First-principles data

Crystal	Space group	System	Method	Remark	Result
a bilayer of GaSe-type GaInS2 (S-Ga-In-S from the bottom) on PtSe2 with its upper layer shifted 5/12 of the cell's long diagonal from AbC CaaC stacking	-	sites lettered from the bottom, anions in capitals, strained to a common lattice, AbC AbbA is at 1/3	r2SCAN+rVV10	not checked against measurements	energy relative to AbC AbbA stacking 10.83 meV per unit cell; interlayer distance between facing atomic planes 3.165 Å; potential step (top vacuum minus bottom vacuum) -299.5 mV
reaction Hf(MeCp)2* + H* → Hf(MeCp)* + MeCpH* on Si-terminated HfSi(210) (axes b < c < a)	-	MeCpH: 1-methylcyclopentadiene	optB88-vdW//rev-vdW-DF2	this method puts whole depositions too far uphill	energy of reaction with all species adsorbed separately 0.49 eV
single substitutional H impurity in the surface plane of Pd(100)	-	H sitting off-center within the vacancy, E_f of the vacancy included	rev-vdW-DF2	-	Δz of H from the topmost clean-surface atoms (positive outward) 0.11 Å; off-center displacement of H 2.16 Å; distance between H and the closest Pd atom 1.80 Å; AIM atomic charge q_H -0.07 e; Δr_max (host atoms) 0.07 Å
Ga–O bond cleavage in Ga(OH)F(H2O)-OGa(OH)2(H2O) (a cluster model of Ga2O3) by HF together with H3O⁺ in aqueous solution	-	with 3 extra waters treated explicitly, 1 mol L⁻¹ preassembled etchant, metal first coordinates the incoming group	ωB97M-V/SMD//B3LYP-D4	this method missed its lab check; includes the metal's uptake of water; the metal may hold too few waters; forms with a further bridge, which can be much lower, were left out	Gibbs free energy of association of the separated reactants into the reactant complex at 25 °C -57.5 kJ mol⁻¹; ΔG_TS1 relative to the sum of the isolated reactants (Ga–F bond making, T = 25 °C) -49.9 kJ mol⁻¹; Gibbs energy change at 25 °C from the separated reactants to the first intermediate (bond uncleaved, metal bearing a new group other than water) -80.5 kJ mol⁻¹; Gibbs free energy of the second transition state (H transfer) relative to the separated reactants at 25 °C -44.2 kJ mol⁻¹; ΔG(IM2) relative to isolated reactants (bond unbroken, new metal-bound group other than H₂O, T = 25 °C) -45.6 kJ mol⁻¹; G_rel of the 3rd TS (Ga-O bond-breaking step, T = 25 °C, zero at isolated reactants) -43.1 kJ mol⁻¹
Mo3Si	Pm-3n	Cl randomly substituted for Mo, 6.2 defects per 100 lattice sites, i.e. 8% of the Mo sublattice	r2SCAN on PBEsol geometries	many defects may have changed form on relaxing	density of states at the Fermi level 0.48 states/(eV atom)
a-InGaZnO (In:Ga:Zn = 3:2:1)	-	Zn atom (bonded to 4 O at 1.89 to 1.95 Å), pristine structure from quench run 8	HSE06 on r2SCAN geometries	such values missed their lab check; a learned potential made the glass	QCC C_Q for Zn-67 16.9 MHz
α-quartz SiO2(0001) with 9.7 geminal silanols per nm²	-	etch step (*O)2SiCl2 + HCl(g) → (*O)SiCl3 + *OH (HCl breaking the Si-O back bond), 1.44 nm² cell	r2SCAN+rVV10	-	interatomic distance between the newly bonded Si and Cl atoms in the product 2.04 Å; interatomic distance between the newly bonded O and H atoms in the product 0.97 Å
gas-phase formation of Sn(OOH)Cl and HCl from SnCl2 and H2O2 by protonolysis	-	-	collision-limit rate theory on CCSD(T)//ωB97X-D3(BJ)	the same calculation in ωB97M-V missed its lab check on rates; no saddle was found, and the real rate may be far lower; a second search found a slower path, over a saddle	base-10 logarithm of an upper limit to the limiting high-pressure rate constant k∞ in cm³ molecule⁻¹ s⁻¹ at 100 °C -16.2; base-10 logarithm of an upper limit to the limiting high-pressure rate constant k∞ in cm³ molecule⁻¹ s⁻¹ at 200 °C -14.8; base-10 logarithm of an upper limit to the limiting high-pressure rate constant k∞ in cm³ molecule⁻¹ s⁻¹ at 300 °C -14.0; base-10 logarithm of an upper limit to the limiting high-pressure rate constant k∞ in cm³ molecule⁻¹ s⁻¹ at 400 °C -13.3
F adatom on Ag(100)	-	-	transition-state theory on r2SCAN+rVV10	this method missed its lab check on barriers	single-path hopping rate in the most favourable direction at 25 °C 8.1e+08 s⁻¹; single-path hopping rate in the most favourable direction at 100 °C 3.8e+09 s⁻¹; single-path hopping rate in the most favourable direction at 250 °C 2.2e+10 s⁻¹; single-path hopping rate in the most favourable direction at 400 °C 5.9e+10 s⁻¹
gas-phase dissociative electron attachment e⁻ + IrCp(NH3) → Ir(NH3)⁻ (as loosely held pieces) + Cp	-	-	CCSD(T)//ωB97X-D3(BJ)	not checked against measurements	thermodynamic threshold (T = 0 K) 2.73 eV
clean monoclinic HfO2(001)	-	ordered monolayer of the carboxylic acid C12H25NO2 (R-COOH → RCOO* + H*, R = 11-aminoundecyl, H* on a surface anion), packing density 3.79 molecules/nm², 1 per supercell	rev-vdW-DF2	not checked against measurements; the surface may rebuild to a lower form; includes a rearrangement of the surface	per-molecule reaction energy ΔEr (from the uncoated surface and gaseous reactant, ΔEr < 0 favorable) -3.34 eV; area-normalized reaction energy with respect to the uncoated substrate and the vapor (negative values favorable) -12.7 eV/nm²
polar orthorhombic (Pca21) ZrO2 with Mg on 3.12% of the cation sites and Mo on 3.12% of the cation sites	-	stress-free, one quasi-random Zr30MgMoO64 cell, uniform polarization reversal with the polar and spacer layers swapping roles	r2SCAN+rVV10	the band's highest image may be no saddle; another path to the same state is lower	V‡ per cation site 36.76 Å3; computed VBM–CBM gap (at the transition state) 2.70 eV
wurtzite AlN co-doped with Zn (8.33% of cation sites) and Ti (8.33% of cation sites)	-	Al40Zn4Ti4N48 SQS (one configuration), (0001) film strained biaxially by -3%, homogeneous +P to -P or reverse switching through the layered hexagonal structure	GGA-PBEsol	the same calculation in r2SCAN+rVV10 missed its lab check; real films switch at far lower fields	ideal coercive field from the steepest point of the switching energy profile, forward 43.4 MV/cm; intrinsic coercive field from max. dE/dP along the path, backward switching 43.0 MV/cm
GaN(10-10) slab, initially bare, with Cl surface coverage of 8.1 atoms per square nanometre	-	reaction 1/2 Cl2(g) → Cl(surface), 0.99 nm² surface cell	(RPA+rSE)@PBEsol//r2SCAN+rVV10	not checked against measurements; a rebuilt layer, which a real surface needn't reach	mean differential reaction energy over the range from zero to this coverage -1.51 eV
otherwise H-covered diamond(110)	-	reaction CH3* → CH3(g) (desorption of a radical) at a surface C atom, a neighbouring C bears H, 1.07 nm² cell	r2SCAN+rVV10	not checked against measurements	calculated desorption energy 2.69 eV
orthorhombic SrBi2Ta2O9	Cmc2_1	Ag_Bi	r²SCAN	-	Bader charge of the Ag atom in charge state +3 1.20 e; Bader charge of the Ag atom in charge state +2 1.18 e; Bader charge of the Ag atom in charge state 0 1.21 e; Bader charge of the Ag atom in charge state -2 0.71 e
SiFCH3* dissociation into SiCH3* and F* on the Si-terminated C49-TiSi2(021) surface (a < c < b)	-	-	r2SCAN+rVV10//rev-vdW-DF2	the same calculation in rev-vdW-DF2 missed its lab check	activation energy from the adsorbed reactant 0.73 eV
amorphous gallium zinc oxide with an atomic Ga:Zn ratio of 5:1	-	O atom (bonded to 3 Ga at 1.84 to 1.86 Å) (the lower in coupling of 2 such), pristine structure from quench run 6	r²SCAN	such values missed their lab check; a learned potential made the glass	C_Q(¹⁷O) 6.07 MHz; electric field gradient asymmetry parameter 0.27
nitrogen vacancy near the interface of silicon (001) with Si2N2O	-	distance to interface 1 = 3.3 Å, in a-Si2N2O, Si coordination number 3	HSE	one site in one model	net spin moment of the cell at charge -1 0.00 μ_B; shortest Si···Si separation across the vacancy, charge state -1 2.39 Å
interstitial H near the interface of pseudomorphic Ge on Si(001)	-	6.8 Å deep in the Si from interface 1, bonds to 2 Si at charge +1 vs. 1 Si at charge -1	HSE	one site in one model	net spin moment of the cell at charge -1 0.00 μ_B; H–Si bond length, the shortest bond of the H atom, in charge state -1 1.716 Å; q_IAO(H), charge state -1 -0.24 e
β-Ga2O3	C2/m	Li_Ga, charge -1, spin 1/2, on the Ga site with 4 O at a mean 1.84 Å, about Cs symmetry, nucleus: Ga with 6 O at 1.84 to 2.13 Å, 4.3 Å from the atom with the most spin, mean of 2 alike	PBEsol on HSE06 geometries	the isotropic part lacks core polarization	Fermi contact term for ⁶⁹Ga -14.8 MHz; ⁶⁹Ga anisotropic hyperfine parameter b (A∥ = a + 2b) 0.34 MHz
bare Co(0001) substrate	-	ordered monolayer of the phosphonic acid C12H11O3P (R-PO(OH)2 → RPO3H* + ½ H2, R = biphenyl-4-yl), packing density 4.76 molecules/nm², 2 per supercell	BEEF-vdW on rev-vdW-DF2 geometries	not checked against measurements; uncertain by about 0.2 μB	adsorption-induced change in the spin magnetic moment of the ferromagnetic slab -0.1 μB per molecule
N2H4 adsorbed on Mo(110) with a precoverage of 1.7 C6H6 nm⁻²	-	surface cell area 1.75 nm²	rev-vdW-DF2	this method missed its lab check on clean surfaces; the clean surface's cell may differ in width	change in adsorbate binding energy from the clean surface (positive = weakened, negative = strengthened) 0.35 eV
Si interstitial defect near the interface between SiO2 and the underlying Si3N4	-	6.6 Å into a-Si3N4 from interface 2, q = +4: 4 N neighbours, q = -2: 1 H + 2 N + 1 Si neighbours	r²SCAN	one site in one model; a metastable level in HSE06; the glass itself may hold the carrier; includes a wider rearrangement of the stack; the defect moves or rebonds away from this site; not converged with the cell's size; its depth differs with its charge; the same calculation in HSE06 missed its lab check	0/-1 CTL referenced to the VBM of amorphous Si3N4 2.72 eV